bare (0001) surface of α-Al<sub>2</sub>O<sub>3</sub>, Al atom (bonded to 3 Cl, and to 3 O of the surface) of intact adsorbed AlCl3, θ = 0.73 nm⁻² by r²SCAN ΔSCF on r²SCAN+rVV10 geometries (remark: its lab check passed, but had no case like this) -> Al 2p3/2 core-level shift with respect to the substrate line 2.00 eV, Al 2p3/2 XPS shift due to initial-state effects, measured from the substrate's own peak 2.01 eV, final-state (screening) contribution to the Al 2p3/2 binding energy shift from the substrate line -0.01 eV